First-principles data

Within transition-state theory on optB88-vdW//r2SCAN+rVV10 (no better than guessing on published processes), the initial uptake of (1-ethyl-1,4-cyclohexadiene)(ethylbenzene)ruthenium with no inhibitor on amorphous WO₃ (a proxy for native W oxide) versus amorphous SiO₂ at OH surface densities of 4.1 and 4.1 nm⁻² respectively (precursor pressure of 10 Pa) (remark: r2SCAN+rVV10 missed its lab check on sticking probabilities; first steps on ideal surfaces, not a film's selectivity; one patch of a glass that a learned potential made; the limits are for a further step that takes 1 s or no time; the reference surface relaxed to a lower form; the slab has a lower form; this approach missed its lab check on selectivity; uptake on SiO2 is rough; uptake on oxidised W is rough) is found to have a lower bound on log10 of the oxidized W:SiO₂ uptake-rate ratio at 150 °C of -0.3, a lower bound on log10 of the oxidized W:SiO₂ uptake-rate ratio at 250 °C of -2.0, a lower bound on log10 of the oxidized W:SiO₂ uptake-rate ratio at 350 °C of -2.5, an upper limit of the common logarithm of the ratio of the uptake rate on oxidized tungsten to that on SiO₂ at 150 °C of 0.9, an upper limit of the common logarithm of the ratio of the uptake rate on oxidized tungsten to that on SiO₂ at 250 °C of 4.1 and an upper limit of the common logarithm of the ratio of the uptake rate on oxidized tungsten to that on SiO₂ at 350 °C of 4.7.